{"formula": "Rh₂Ni₃Al₁₀", "sg": "P4/mmm, No. 123", "case": "+1.5% (001) biaxial strain", "xc": "DFT (PBEsol)", "lattice constant a [Å]": 4.232, "lattice constant c [Å]": 13.36, "density [g/cm³]": 4.524, "mean distance to the nearest neighbour [Å]": 2.492, "shortest distance from Ni to its first shell of neighbours [Å]": 2.467, "longest distance from Ni to its first shell of neighbours [Å]": 2.688}